{"formula": "RaSiCl6", "sg": "R-3", "xc": "PET-MAD-S 1.6 (machine-learned potential)", "formation enthalpy [eV atom⁻¹]": -1.83}
{"formula": "PbH3F", "sg": "Pnma", "xc": "rev-vdW-DF2", "formation enthalpy [eV atom⁻¹]": -0.23}
{"formula": "VFeO4", "sg": "C2/m", "xc": "AM05", "remark": "not the ground state; doubtful: it includes the strain energy of another functional's geometry", "formation enthalpy [eV atom⁻¹]": -1.84, "experimental value": "VFeO4 (P-1): formation enthalpy = -277.72 kcal/mol (298 K)"}
{"formula": "Sn2TiWSe8", "sg": "C2/m", "xc": "WC", "remark": "doubtful: it includes the strain energy of another functional's geometry", "formation enthalpy [eV atom⁻¹]": -0.50}